Computed values

1. orthorhombic ordered Zn0.75Hg0.25S0.75Te0.125Se0.125 (space group Imm2, orthorhombic): HSE06 ρ 5.418 g/cm3, mean nearest-neighbour (NN) spacing 2.397 angstrom, a 8.006 angstrom, unit-cell parameter b 8.028 angstrom, unit-cell edge length c 11.37 angstrom, mean interatomic distance between selenium and its 4 nearest neighbouring atoms 2.494 angstrom
2. rhombohedral Sr2IrGe (space group R3m, rhombohedral), Ni incorporated on the Ir sublattice (NiIr), with 14.3% nickel: PBEsol DOS within ~0.4 eV of EF 0.815 states/eV per atom
3. orthorhombic ordered W0.2Mo0.8Ge2 (space group Fmmm, orthorhombic): PBEsol volume 14.8 A^3/atom
4. ScSbSe2Te, As incorporated on the Te sublattice (AsTe) (next to 3 Sb) in a sheet, substitution level 1/6: vdW-DF3-opt2 (remark: doubtful) WF 5.28 eV
5. monoclinic Sr3Cu2In4 (space group C2/m, monoclinic): r2SCAN calculated energy gap 0.00 eV
6. MgZn2P2 (space group P-3m1), (11-20) surface, 7.8 Å film: PBEsol E_surf 0.87 J/m²
7. Ca2MnI6 (space group R-3), sheet, 1 layer: optB88-vdW valence band maximum below the vacuum level 6.13 eV
8. trigonal Pt3SeTe5 (space group P31m, trigonal): PET-OMAD-S (machine-learned potential) isotropic shear modulus μ (Hill approximation) 18.43 GPa, Hill Young's modulus EH 50.01 GPa, elastic constant C11 142.1 GPa, elastic constant C12 48.68 GPa, elastic constant C13 46.48 GPa, elastic constant C33 48.21 GPa
9. rhombohedral ordered Mg0.75Hg0.25Te0.25Se0.75 (space group R3m, rhombohedral): HSE06 ρ 4.620 g/cm3, mean nearest-neighbour (NN) spacing 2.624 angstrom, a 8.668 angstrom, unit-cell edge length c 10.57 angstrom, mean interatomic distance between tellurium and its 4 nearest neighbouring atoms 2.755 angstrom, mean interatomic distance between selenium and its 4 nearest neighbouring atoms 2.619 angstrom
10. NiSeO4 (space group Cmcm): SCAN+rVV10 highest spin magnetic moment among all atomic sites 1.711 μB
11. triclinic LiLuSeS (space group P1, triclinic): HSE06 formation energy -1.95 eV per atom
12. Na2CdSiSe4 (space group I-42m), (001) surface, 9.9 Å film: HSE06 electron affinity (EA) 5.36 eV
13. MgRuAs (space group P4/nmm), neutral Ru vacancy, 24-atom cell: PBEsol DOS within ~0.4 eV of EF 0.493 states/eV per atom
14. Rb2GeClBr3 (space group Immm): optB88-vdW calculated energy gap 1.35 eV
15. IrCo2 (space group P-6m2): PBEsol (remark: not the ground state) volume 11.9 A^3/atom
16. trigonal Ti3MoAl2 (space group P-3m1, trigonal): BEEF-vdW DOS within ~0.4 eV of EF 0.603 states/eV per atom
17. rhombohedral Ta3FeCo7Sn (space group R3m, rhombohedral): r2SCAN DOS within ~0.4 eV of EF 1.062 states/eV per atom, electron spin polarization in an energy window around EF -19.98 %, highest spin magnetic moment among all atomic sites 2.268 μB
18. spinel cadmium indate (space group Fd-3m, cubic), neutral interstitial Zn atom (Zn_i), 28-atom host supercell: PBEsol maximum change in position of a host atom 1.509 angstrom
19. hexagonal calcium monophosphide (space group P-62m, hexagonal): r2SCAN+D4 calculated energy gap 0.62 eV
20. La6Rh2CoAu (space group R3), neutral Rh vacancy (next to 1 Au and 6 La), 30-atom cell, from the pure elements: WC (remark: doubtful: it includes the strain energy of another functional's geometry) ΔEf 1.64 eV
21. orthorhombic La5Ir2Sn (space group Fmmm, orthorhombic): r2SCAN DOS within ~0.4 eV of EF 0.903 states/eV per atom
22. cubic RuFeRhGa (space group F-43m, cubic): PBEsol DOS within ~0.4 eV of EF 0.642 states/eV per atom, electron spin polarization in an energy window around EF 39.99 %, highest spin magnetic moment among all atomic sites 3.089 μB
23. trigonal Sc3NiGa3Ge2 (space group P31m, trigonal): HSE06 DOS within ~0.4 eV of EF 0.388 states/eV per atom
24. tetragonal Co3Si (space group I4/mmm, tetragonal): HSE06 calculated energy gap 0.00 eV; vs experiment: Co3Si (phase not stated): band gap 0 eV (metallic, no gap)
25. (100)-oriented tetragonal Ta4Cr surface (space group I4/m, tetragonal), 10.8 Å thick film: r2SCAN mean nearest-neighbour (NN) spacing 2.647 angstrom, slab thickness between the outermost nuclei 9.917 angstrom, minimum interatomic distance 2.547 angstrom
26. trigonal Mo3VS6Se2 (space group P3m1, trigonal), neutral S antisite on the Se site (S_Se) (site 1 of 2), pure-element reservoirs, 36-atom supercell: HSE06+D3(BJ) (remark: doubtful: it includes the strain energy of another functional's geometry) ΔEf -0.44 eV
27. tetragonal ordered Cs0.5Rb0.5CaBi (space group P4mm, tetragonal), neutral Ca-site vacancy (VCa), 24-atom host supercell: RS-DDH calculated largest energy gap near the Fermi level 0.498 eV, M_tot per cell 2 μB, highest spin magnetic moment among all atomic sites 0.282 μB
28. BaSr2Ga2Si2, film with its surfaces parallel to the (010) planes, film thickness ~12 Å, plane indexed on the ordered lattice, La replacing the outermost Ba atoms: r2SCAN WF 3.57 eV
29. monoclinic MgNiP2O7 (space group C2, monoclinic): HSE06 calculated largest energy gap near the Fermi level 5.404 eV, calculated ε(lowest unoccupied) − ε(highest occupied) 5.404 eV, highest spin magnetic moment among all atomic sites 1.775 μB
30. (001)-oriented orthorhombic Ru5AuGa6 surface (space group Immm, orthorhombic), 19.1 Å thick film: optB86b-vdW (remark: doubtful: it includes the strain energy of another functional's geometry) E_surf 1.97 J/m²
31. monoclinic Ca2CrTaO6 (space group C2/m, monoclinic), Pb incorporated on the Cr sublattice (PbCr), substitution level 1/4: PBEsol (remark: not the ground state; doubtful: the moment doesn't fit the electron count, so bands are partly filled on this k-mesh) calculated ε(lowest unoccupied) − ε(highest occupied) 0.000 eV
32. trigonal ZrTaS2Te2 (space group P3m1, trigonal), vanadium incorporated on the Ta sublattice, substitution level 1/4: BEEF-vdW DOS within ~0.4 eV of EF 0.418 states/eV per atom, electron spin polarization in an energy window around EF 12.62 %, M_tot per cell 2.933 μB, highest spin magnetic moment among all atomic sites 2.050 μB